{"formula": "Al2 S5 Se1 Zn3", "sg": "R3", "case": "temperature: 300, mass of: Se, mass: 200.6", "xc": "Boltzmann equation in the hybrid HSE06, with Se's mass set to 200.6", "relative coherence contribution to the lattice thermal conductivity at 300 K (BTE, HSE06, mass of one element modified) [%]": 1.83, "four-phonon scattering fraction for heat-carrying phonons at 300 K (BTE, HSE06, one element's mass changed) [%]": 8.2, "phonon mean free path at 50% cumulative lattice thermal conductivity at 300 K (BTE, HSE06, one element's mass changed) [nm]": 252.4, "a-axis lattice thermal conductivity at 300 K (BTE, HSE06, atomic mass of one element modified) [W m-1 K-1]": 7.12, "κ_L along b at 300 K (BTE, HSE06, one element's mass modified) [W m-1 K-1]": 7.12, "HSE06 phonon thermal conductivity in the c direction at 300 K from the Boltzmann transport equation with the mass of one atomic species changed [W m-1 K-1]": 6.79}
{"formula": "chalcopyrite BeGeAs2", "case": "temperature: 300, grain: 20, mass of: Be, mass: 65.4", "xc": "Boltzmann equation in the hybrid HSE06, with Be's mass set to 65.4", "relative coherence contribution to the lattice thermal conductivity at 300 K (BTE, HSE06, mass of one element modified) [%]": 0.93, "four-phonon scattering fraction for heat-carrying phonons at 300 K (BTE, HSE06, one element's mass changed) [%]": 6.4, "phonon mean free path at 50% cumulative lattice thermal conductivity at 300 K (BTE, HSE06, one element's mass changed) [nm]": 141.2, "a-axis lattice thermal conductivity at 300 K (BTE, HSE06, atomic mass of one element modified) [W m-1 K-1]": 41.06, "κ_L along b at 300 K (BTE, HSE06, one element's mass modified) [W m-1 K-1]": 41.06, "HSE06 phonon thermal conductivity in the c direction at 300 K from the Boltzmann transport equation with the mass of one atomic species changed [W m-1 K-1]": 40.09}
{"formula": "stannite CuZn2InS4", "sg": "I-42m", "case": "temperature: 300, mass of: S, mass: 79.0", "xc": "Boltzmann equation in the hybrid HSE06, with S's mass set to 79", "relative coherence contribution to the lattice thermal conductivity at 300 K (BTE, HSE06, mass of one element modified) [%]": 1.82, "four-phonon scattering fraction for heat-carrying phonons at 300 K (BTE, HSE06, one element's mass changed) [%]": 12.6, "phonon mean free path at 50% cumulative lattice thermal conductivity at 300 K (BTE, HSE06, one element's mass changed) [nm]": 116.8, "a-axis lattice thermal conductivity at 300 K (BTE, HSE06, atomic mass of one element modified) [W m-1 K-1]": 9.09, "κ_L along b at 300 K (BTE, HSE06, one element's mass modified) [W m-1 K-1]": 9.09, "HSE06 phonon thermal conductivity in the c direction at 300 K from the Boltzmann transport equation with the mass of one atomic species changed [W m-1 K-1]": 9.01}
{"formula": "BiMg2GaN4", "sg": "Pmn21", "case": "temperature: 300, mass of: Bi, mass: 74.9", "xc": "Boltzmann equation in the hybrid HSE06, with Bi's mass set to 74.9", "relative coherence contribution to the lattice thermal conductivity at 300 K (BTE, HSE06, mass of one element modified) [%]": 0.36, "four-phonon scattering fraction for heat-carrying phonons at 300 K (BTE, HSE06, one element's mass changed) [%]": 2.9, "phonon mean free path at 50% cumulative lattice thermal conductivity at 300 K (BTE, HSE06, one element's mass changed) [nm]": 274.6, "a-axis lattice thermal conductivity at 300 K (BTE, HSE06, atomic mass of one element modified) [W m-1 K-1]": 69.82, "κ_L along b at 300 K (BTE, HSE06, one element's mass modified) [W m-1 K-1]": 47.12, "HSE06 phonon thermal conductivity in the c direction at 300 K from the Boltzmann transport equation with the mass of one atomic species changed [W m-1 K-1]": 58.59}
{"formula": "delafossite LaCuO2", "sg": "R-3m", "case": "temperature: 300, mass of: Cu, mass: 197.0", "xc": "Boltzmann equation in the hybrid HSE06, with Cu's mass set to 197", "relative coherence contribution to the lattice thermal conductivity at 300 K (BTE, HSE06, mass of one element modified) [%]": 0.88, "four-phonon scattering fraction for heat-carrying phonons at 300 K (BTE, HSE06, one element's mass changed) [%]": 11.1, "phonon mean free path at 50% cumulative lattice thermal conductivity at 300 K (BTE, HSE06, one element's mass changed) [nm]": 104.2, "a-axis lattice thermal conductivity at 300 K (BTE, HSE06, atomic mass of one element modified) [W m-1 K-1]": 10.61, "κ_L along b at 300 K (BTE, HSE06, one element's mass modified) [W m-1 K-1]": 10.61, "HSE06 phonon thermal conductivity in the c direction at 300 K from the Boltzmann transport equation with the mass of one atomic species changed [W m-1 K-1]": 20.82}
{"formula": "TiSn2O6", "sg": "P42/mnm", "case": "temperature: 300, mass of: Ti, mass: 118.7", "xc": "Boltzmann equation in the hybrid HSE06, with Ti's mass set to 118.7", "relative coherence contribution to the lattice thermal conductivity at 300 K (BTE, HSE06, mass of one element modified) [%]": 3.22, "four-phonon scattering fraction for heat-carrying phonons at 300 K (BTE, HSE06, one element's mass changed) [%]": 4.8, "phonon mean free path at 50% cumulative lattice thermal conductivity at 300 K (BTE, HSE06, one element's mass changed) [nm]": 49.2, "a-axis lattice thermal conductivity at 300 K (BTE, HSE06, atomic mass of one element modified) [W m-1 K-1]": 18.25, "κ_L along b at 300 K (BTE, HSE06, one element's mass modified) [W m-1 K-1]": 18.25, "HSE06 phonon thermal conductivity in the c direction at 300 K from the Boltzmann transport equation with the mass of one atomic species changed [W m-1 K-1]": 22.74}
{"formula": "Cd2Si2As3P", "sg": "C2", "case": "temperature: 300, mass of: P, mass: 75.0", "xc": "Boltzmann equation in the hybrid HSE06, with P's mass set to 75", "relative coherence contribution to the lattice thermal conductivity at 300 K (BTE, HSE06, mass of one element modified) [%]": 0.94, "four-phonon scattering fraction for heat-carrying phonons at 300 K (BTE, HSE06, one element's mass changed) [%]": 12.0, "phonon mean free path at 50% cumulative lattice thermal conductivity at 300 K (BTE, HSE06, one element's mass changed) [nm]": 261.1, "a-axis lattice thermal conductivity at 300 K (BTE, HSE06, atomic mass of one element modified) [W m-1 K-1]": 8.08, "κ_L along b at 300 K (BTE, HSE06, one element's mass modified) [W m-1 K-1]": 8.89, "HSE06 phonon thermal conductivity in the c direction at 300 K from the Boltzmann transport equation with the mass of one atomic species changed [W m-1 K-1]": 9.36}
{"formula": "CuAlSeS", "sg": "I212121", "case": "temperature: 300, mass of: Al, mass: 69.7", "xc": "Boltzmann equation in the hybrid HSE06, with Al's mass set to 69.7", "relative coherence contribution to the lattice thermal conductivity at 300 K (BTE, HSE06, mass of one element modified) [%]": 2.00, "four-phonon scattering fraction for heat-carrying phonons at 300 K (BTE, HSE06, one element's mass changed) [%]": 15.0, "phonon mean free path at 50% cumulative lattice thermal conductivity at 300 K (BTE, HSE06, one element's mass changed) [nm]": 144.4, "a-axis lattice thermal conductivity at 300 K (BTE, HSE06, atomic mass of one element modified) [W m-1 K-1]": 6.00, "κ_L along b at 300 K (BTE, HSE06, one element's mass modified) [W m-1 K-1]": 5.56, "HSE06 phonon thermal conductivity in the c direction at 300 K from the Boltzmann transport equation with the mass of one atomic species changed [W m-1 K-1]": 6.17}
{"formula": "Mg2GaSbN4", "sg": "Pmn21", "case": "temperature: 300, mass of: Ga, mass: 114.8", "xc": "Boltzmann equation in the hybrid HSE06, with Ga's mass set to 114.8", "relative coherence contribution to the lattice thermal conductivity at 300 K (BTE, HSE06, mass of one element modified) [%]": 0.28, "four-phonon scattering fraction for heat-carrying phonons at 300 K (BTE, HSE06, one element's mass changed) [%]": 2.6, "phonon mean free path at 50% cumulative lattice thermal conductivity at 300 K (BTE, HSE06, one element's mass changed) [nm]": 331.1, "a-axis lattice thermal conductivity at 300 K (BTE, HSE06, atomic mass of one element modified) [W m-1 K-1]": 80.80, "κ_L along b at 300 K (BTE, HSE06, one element's mass modified) [W m-1 K-1]": 48.20, "HSE06 phonon thermal conductivity in the c direction at 300 K from the Boltzmann transport equation with the mass of one atomic species changed [W m-1 K-1]": 61.61}
{"formula": "LiLaF4", "sg": "I41/a", "case": "temperature: 300, mass of: Li, mass: 85.5", "xc": "Boltzmann equation in the hybrid HSE06, with Li's mass set to 85.5", "relative coherence contribution to the lattice thermal conductivity at 300 K (BTE, HSE06, mass of one element modified) [%]": 12.00, "four-phonon scattering fraction for heat-carrying phonons at 300 K (BTE, HSE06, one element's mass changed) [%]": 9.0, "phonon mean free path at 50% cumulative lattice thermal conductivity at 300 K (BTE, HSE06, one element's mass changed) [nm]": 26.8, "a-axis lattice thermal conductivity at 300 K (BTE, HSE06, atomic mass of one element modified) [W m-1 K-1]": 2.68, "κ_L along b at 300 K (BTE, HSE06, one element's mass modified) [W m-1 K-1]": 2.68, "HSE06 phonon thermal conductivity in the c direction at 300 K from the Boltzmann transport equation with the mass of one atomic species changed [W m-1 K-1]": 3.22}
{"formula": "chalcopyrite copper aluminum disulfide", "case": "temperature: 300, mass of: Al, mass: 114.8", "xc": "Boltzmann equation in the hybrid HSE06, with Al's mass set to 114.8", "relative coherence contribution to the lattice thermal conductivity at 300 K (BTE, HSE06, mass of one element modified) [%]": 1.42, "four-phonon scattering fraction for heat-carrying phonons at 300 K (BTE, HSE06, one element's mass changed) [%]": 15.9, "phonon mean free path at 50% cumulative lattice thermal conductivity at 300 K (BTE, HSE06, one element's mass changed) [nm]": 296.8, "a-axis lattice thermal conductivity at 300 K (BTE, HSE06, atomic mass of one element modified) [W m-1 K-1]": 10.14, "κ_L along b at 300 K (BTE, HSE06, one element's mass modified) [W m-1 K-1]": 10.14, "HSE06 phonon thermal conductivity in the c direction at 300 K from the Boltzmann transport equation with the mass of one atomic species changed [W m-1 K-1]": 11.46}
{"formula": "B2 O6 Pb1 Sn1", "sg": "R-3", "case": "temperature: 300, mass of: Pb, mass: 87.6", "xc": "Boltzmann equation in the hybrid HSE06, with Pb's mass set to 87.6", "relative coherence contribution to the lattice thermal conductivity at 300 K (BTE, HSE06, mass of one element modified) [%]": 5.60, "four-phonon scattering fraction for heat-carrying phonons at 300 K (BTE, HSE06, one element's mass changed) [%]": 11.1, "phonon mean free path at 50% cumulative lattice thermal conductivity at 300 K (BTE, HSE06, one element's mass changed) [nm]": 30.4, "a-axis lattice thermal conductivity at 300 K (BTE, HSE06, atomic mass of one element modified) [W m-1 K-1]": 5.87, "κ_L along b at 300 K (BTE, HSE06, one element's mass modified) [W m-1 K-1]": 5.87, "HSE06 phonon thermal conductivity in the c direction at 300 K from the Boltzmann transport equation with the mass of one atomic species changed [W m-1 K-1]": 3.17}
{"formula": "Be1 Ca1 Nd1 O5 Y1", "sg": "Pna21", "case": "temperature: 300, mass of: Nd, mass: 88.9", "xc": "Boltzmann equation in the hybrid HSE06, with Nd's mass set to 88.9", "relative coherence contribution to the lattice thermal conductivity at 300 K (BTE, HSE06, mass of one element modified) [%]": 16.28, "four-phonon scattering fraction for heat-carrying phonons at 300 K (BTE, HSE06, one element's mass changed) [%]": 4.7, "phonon mean free path at 50% cumulative lattice thermal conductivity at 300 K (BTE, HSE06, one element's mass changed) [nm]": 28.5, "a-axis lattice thermal conductivity at 300 K (BTE, HSE06, atomic mass of one element modified) [W m-1 K-1]": 3.97, "κ_L along b at 300 K (BTE, HSE06, one element's mass modified) [W m-1 K-1]": 3.36, "HSE06 phonon thermal conductivity in the c direction at 300 K from the Boltzmann transport equation with the mass of one atomic species changed [W m-1 K-1]": 4.21}
{"formula": "ilmenite-type zinc metastannate", "sg": "R-3", "case": "temperature: 300, mass of: Zn, mass: 24.3", "xc": "Boltzmann equation in the hybrid HSE06, with Zn's mass set to 24.3", "relative coherence contribution to the lattice thermal conductivity at 300 K (BTE, HSE06, mass of one element modified) [%]": 4.78, "four-phonon scattering fraction for heat-carrying phonons at 300 K (BTE, HSE06, one element's mass changed) [%]": 15.1, "phonon mean free path at 50% cumulative lattice thermal conductivity at 300 K (BTE, HSE06, one element's mass changed) [nm]": 52.0, "a-axis lattice thermal conductivity at 300 K (BTE, HSE06, atomic mass of one element modified) [W m-1 K-1]": 9.29, "κ_L along b at 300 K (BTE, HSE06, one element's mass modified) [W m-1 K-1]": 9.29, "HSE06 phonon thermal conductivity in the c direction at 300 K from the Boltzmann transport equation with the mass of one atomic species changed [W m-1 K-1]": 6.37}
{"formula": "Nb2 O8 Sn1 Zn1", "sg": "C2/c", "case": "temperature: 300, grain: 20, mass of: Sn, mass: 47.9", "xc": "Boltzmann equation in the hybrid HSE06, with Sn's mass set to 47.9", "relative coherence contribution to the lattice thermal conductivity at 300 K (BTE, HSE06, mass of one element modified) [%]": 15.15, "four-phonon scattering fraction for heat-carrying phonons at 300 K (BTE, HSE06, one element's mass changed) [%]": 11.5, "phonon mean free path at 50% cumulative lattice thermal conductivity at 300 K (BTE, HSE06, one element's mass changed) [nm]": 24.5, "a-axis lattice thermal conductivity at 300 K (BTE, HSE06, atomic mass of one element modified) [W m-1 K-1]": 4.28, "κ_L along b at 300 K (BTE, HSE06, one element's mass modified) [W m-1 K-1]": 3.22, "HSE06 phonon thermal conductivity in the c direction at 300 K from the Boltzmann transport equation with the mass of one atomic species changed [W m-1 K-1]": 5.72}
{"formula": "calcite-type scandium borate", "case": "temperature: 300, mass of: Sc, mass: 69.7", "xc": "Boltzmann equation in the hybrid HSE06, with Sc's mass set to 69.7", "relative coherence contribution to the lattice thermal conductivity at 300 K (BTE, HSE06, mass of one element modified) [%]": 2.00, "four-phonon scattering fraction for heat-carrying phonons at 300 K (BTE, HSE06, one element's mass changed) [%]": 4.0, "phonon mean free path at 50% cumulative lattice thermal conductivity at 300 K (BTE, HSE06, one element's mass changed) [nm]": 34.5, "a-axis lattice thermal conductivity at 300 K (BTE, HSE06, atomic mass of one element modified) [W m-1 K-1]": 14.86, "κ_L along b at 300 K (BTE, HSE06, one element's mass modified) [W m-1 K-1]": 14.86, "HSE06 phonon thermal conductivity in the c direction at 300 K from the Boltzmann transport equation with the mass of one atomic species changed [W m-1 K-1]": 13.52}
{"formula": "scheelite calcium tungstate", "case": "temperature: 300, mass of: Ca, mass: 87.6", "xc": "Boltzmann equation in the hybrid HSE06, with Ca's mass set to 87.6", "relative coherence contribution to the lattice thermal conductivity at 300 K (BTE, HSE06, mass of one element modified) [%]": 14.04, "four-phonon scattering fraction for heat-carrying phonons at 300 K (BTE, HSE06, one element's mass changed) [%]": 6.0, "phonon mean free path at 50% cumulative lattice thermal conductivity at 300 K (BTE, HSE06, one element's mass changed) [nm]": 5.5, "a-axis lattice thermal conductivity at 300 K (BTE, HSE06, atomic mass of one element modified) [W m-1 K-1]": 2.37, "κ_L along b at 300 K (BTE, HSE06, one element's mass modified) [W m-1 K-1]": 2.37, "HSE06 phonon thermal conductivity in the c direction at 300 K from the Boltzmann transport equation with the mass of one atomic species changed [W m-1 K-1]": 2.33}
{"formula": "stannite CuZn2GaS4", "case": "temperature: 300, mass of: Ga, mass: 114.8", "xc": "Boltzmann equation in the hybrid HSE06, with Ga's mass set to 114.8", "relative coherence contribution to the lattice thermal conductivity at 300 K (BTE, HSE06, mass of one element modified) [%]": 1.34, "four-phonon scattering fraction for heat-carrying phonons at 300 K (BTE, HSE06, one element's mass changed) [%]": 14.4, "phonon mean free path at 50% cumulative lattice thermal conductivity at 300 K (BTE, HSE06, one element's mass changed) [nm]": 315.5, "a-axis lattice thermal conductivity at 300 K (BTE, HSE06, atomic mass of one element modified) [W m-1 K-1]": 15.49, "κ_L along b at 300 K (BTE, HSE06, one element's mass modified) [W m-1 K-1]": 15.49, "HSE06 phonon thermal conductivity in the c direction at 300 K from the Boltzmann transport equation with the mass of one atomic species changed [W m-1 K-1]": 16.07}
{"formula": "ilmenite-type LiAsO3", "sg": "R-3", "case": "temperature: 300, mass of: Li, mass: 24.3", "xc": "Boltzmann equation in the hybrid HSE06, with Li's mass set to 24.3", "relative coherence contribution to the lattice thermal conductivity at 300 K (BTE, HSE06, mass of one element modified) [%]": 3.00, "four-phonon scattering fraction for heat-carrying phonons at 300 K (BTE, HSE06, one element's mass changed) [%]": 13.0, "phonon mean free path at 50% cumulative lattice thermal conductivity at 300 K (BTE, HSE06, one element's mass changed) [nm]": 49.0, "a-axis lattice thermal conductivity at 300 K (BTE, HSE06, atomic mass of one element modified) [W m-1 K-1]": 18.14, "κ_L along b at 300 K (BTE, HSE06, one element's mass modified) [W m-1 K-1]": 18.14, "HSE06 phonon thermal conductivity in the c direction at 300 K from the Boltzmann transport equation with the mass of one atomic species changed [W m-1 K-1]": 3.62}
{"formula": "Ge1 N4 Sn1 Zn2", "sg": "Pc", "case": "temperature: 300, mass of: Ge, mass: 118.7", "xc": "Boltzmann equation in the hybrid HSE06, with Ge's mass set to 118.7", "relative coherence contribution to the lattice thermal conductivity at 300 K (BTE, HSE06, mass of one element modified) [%]": 0.40, "four-phonon scattering fraction for heat-carrying phonons at 300 K (BTE, HSE06, one element's mass changed) [%]": 3.8, "phonon mean free path at 50% cumulative lattice thermal conductivity at 300 K (BTE, HSE06, one element's mass changed) [nm]": 363.9, "a-axis lattice thermal conductivity at 300 K (BTE, HSE06, atomic mass of one element modified) [W m-1 K-1]": 45.00, "κ_L along b at 300 K (BTE, HSE06, one element's mass modified) [W m-1 K-1]": 45.82, "HSE06 phonon thermal conductivity in the c direction at 300 K from the Boltzmann transport equation with the mass of one atomic species changed [W m-1 K-1]": 51.01}